First-principles data

r²SCAN gives HgNi2Pr2 in Cmmm, No. 65 (remark: 4f moments left out) a total magnetic moment per atom of 0.00 μB/atom.